First-principles data

When Al(NEt2)3 adsorbed on bare Cu(111) (coverage 0.67 per nm², intact) is calculated with r2SCAN+rVV10, the shortest bond from adsorbate Al to surface Cu is 2.58 Å, the shortest bond from adsorbate N to surface Cu is 2.17 Å, the largest change in Al-N bond length on adsorption is 0.122 Å, the largest change in C-N bond length on adsorption is 0.028 Å and the largest change in C-H bond length on adsorption is 0.012 Å.
We ran rev-vdW-DF2 on AlH(CH3) adsorbed on Al-terminated θ-CuAl2(001) precovered with 2.2 acac per nm² (1.83 nm² cell, acac: acetylacetonate) (remark: the surface itself rearranges; the layer has a lower arrangement that the search missed) and found that its shortest bond from adsorbate Al to surface Cu is 2.55 Å, its shortest bond from adsorbate Al to surface Al is 2.69 Å, its shortest bond from adsorbate H to surface Al is 1.76 Å, its Al-C bond length within the adsorbate is 1.97 Å, its C-H bond length within the adsorbate is 1.10 Å and its Al-H bond length within the adsorbate is 1.74 Å.